We ran DFT-r2SCAN on an As vacancy carrying 2 added H near the interface of an Al2O3 layer on Ga-terminated GaAs(001) (1.7 Å into the GaAs from interface 1, the upper cation-terminated (001) face of GaAs against Al2O3) (remark: one site in one model; one charge is only metastable; the passivant doesn't stay bonded at the defect; the defect moves or rebonds away from this site; includes a wider rearrangement of the stack; its depth differs with its charge; the same calculation in HSE06 missed its lab check) and found that its +3/+1 trap level above the GaAs valence band edge is -0.70 eV and its +2/+1 trap level above the GaAs valence band edge is -1.56 eV.